First-principles data

With r2SCAN meta-GGA, we obtain for the (110) facet of monoclinic Rb₃BAs₂ (C2/c) (19.5 Å film) a surface energy of 0.23 J/m2. With MS0, we obtain for the (100) surface of LaPd4Sn2 (P42/mnm) (12.0 Å film) (remark: doubtful: it includes the strain energy of another functional's geometry) a surface energy of 1.42 J/m2. With DFT (PBEsol), we obtain for the (110) facet of tetragonal Ru₃Pt₅ (P4/mmm) (7.7 Å film) a surface energy of 2.65 J/m2. With HSE06 hybrid DFT, we obtain for the (001) facet of tetragonal TiNbSb (P4/nmm) (17.6 Å film) (remark: doubtful: it includes the strain energy of another functional's geometry) a surface energy of 2.89 J/m2.